{"compound": "PtMn₃Nb₂", "space_group": "R3̄m", "system": "neutral Mn on the Pt site, calculated in a cell of 24 atoms", "method": "HSE06", "remark": "doubtful", "cell spin magnetic moment [Bohr magnetons]": 33.56}
{"compound": "TaLaBa₂O₆", "space_group": "C2/m", "system": "Pb on the Ta site, sublattice concentration 1/4", "method": "MS1", "cell spin magnetic moment [Bohr magnetons]": 1.002, "largest atomic spin magnetic moment [Bohr magnetons]": 0.152}
{"compound": "GaNa₂I₃", "space_group": "Immm", "system": "S on the I site (site 2 of 2), sublattice concentration 1/27", "method": "LDA", "remark": "doubtful: the moment doesn't fit the electron count, so bands are partly filled on this k-mesh", "cell spin magnetic moment [Bohr magnetons]": 0.673, "largest atomic spin magnetic moment [Bohr magnetons]": 0.100}
{"compound": "layered lithium chromium oxide", "system": "P on the O site, sublattice concentration 1/14", "method": "mBJ", "remark": "not the ground state", "cell spin magnetic moment [Bohr magnetons]": 20, "largest atomic spin magnetic moment [Bohr magnetons]": 2.728}